DFT results

Within harmonic transition-state theory on optB88-vdW//rev-vdW-DF2, the reaction Rh(CH2CHCH2)3* → Rh(CH2CHCH2)2* + CH2CHCH2* on Rh(100) (remark: the same calculation in rev-vdW-DF2 missed its lab check on barriers; a bond is so stretched that an adsorbate may be little more than its pieces; the path may not begin at the reactant's pose; it probably has a faster way to split; the saddle is mainly another motion than the bond's breaking) is found to have a log10 of the forward rate constant in s⁻¹ (200 °C) of 12.6, a log10 of the forward rate constant in s⁻¹ (300 °C) of 12.6 and a log10 of the forward rate constant in s⁻¹ (400 °C) of 12.6.

Within harmonic transition-state theory on r2SCAN+rVV10//rev-vdW-DF2, the cleavage of NH3* into NH2* and H* on the (10-15) face of ruthenium predosed with 2.4 Me-amd per square nanometre (1.69 nm² cell, Me-amd: N,N'-dimethylacetamidinate) (remark: the same calculation in rev-vdW-DF2 missed its lab check on clean surfaces' barriers) is found to have a log10 of the forward rate constant in s⁻¹ (200 °C) of 3.0, a log10 of the forward rate constant in s⁻¹ (300 °C) of 4.8, a log10 of the forward rate constant in s⁻¹ (400 °C) of 6.0 and a log10 of the backward rate constant in s⁻¹ (300 °C, per site at unit coverages) of -1.2.